{"formula": "Sn₂Ge₃C (100)", "sg": "Imm2, #44", "case": "9.7 Å slab", "xc": "PBEsol+D3", "remark": "doubtful: it includes the strain energy of another functional's geometry", "surface energy γ [J m-2]": 0.74}
{"formula": "Sc4RhInGa2", "sg": "R-3m", "case": "(10-10) surface, 6.8 Å film", "xc": "PET-OMat-S (machine-learned potential)", "surface energy γ [J m-2]": 1.16}
{"formula": "Mn₂CrCGe (100)", "sg": "I4/mcm, #140", "case": "5.2 Å slab", "xc": "r2SCAN", "remark": "doubtful: it includes the strain energy of another functional's geometry", "surface energy γ [J m-2]": 1.65}
{"formula": "Ti₂GaC (112̄0)", "sg": "R3̄m, #166", "case": "6.1 Å slab", "xc": "LDA", "remark": "doubtful: it includes the strain energy of another functional's geometry", "surface energy γ [J m-2]": 2.75}
{"formula": "Ta₆W₅Al (001)", "sg": "Immm, #71", "case": "20.5 Å slab", "xc": "PBEsol", "surface energy γ [J m-2]": 3.19}
{"formula": "Fe₂AgAl₃ (110)", "sg": "P4/mmm, #123", "case": "8.1 Å slab", "xc": "PBEsol", "surface energy γ [J m-2]": 1.98}
{"formula": "Mn2IrAl", "sg": "F-43m", "case": "(110) surface, 4.1 Å film", "xc": "LDA", "remark": "doubtful: it includes the strain energy of another functional's geometry", "surface energy γ [J m-2]": 2.40}
{"formula": "TaW₅Mo₆ (001)", "sg": "Immm, #71", "case": "20.1 Å slab", "xc": "EAM (force field)", "surface energy γ [J m-2]": 2.38}
{"formula": "CoCuAl3", "sg": "R3m", "case": "(11-20) surface, 6.8 Å film", "xc": "SevenNet-l3i5 (machine-learned potential)", "surface energy γ [J m-2]": 1.12}
{"formula": "PtPdAgB (112̄0)", "sg": "R3m, #160", "case": "4.6 Å slab", "xc": "BLYP", "remark": "doubtful: it includes the strain energy of another functional's geometry", "surface energy γ [J m-2]": 0.94}
{"formula": "LaZnGa₃ (001)", "sg": "P2₁/m, #11", "case": "17.1 Å slab", "xc": "PBEsol", "surface energy γ [J m-2]": 1.06}
{"formula": "Ti4AgAl5", "sg": "P4/mmm", "case": "(110) surface, 4.0 Å film", "xc": "HSE06", "remark": "doubtful: it includes the strain energy of another functional's geometry", "surface energy γ [J m-2]": 1.68}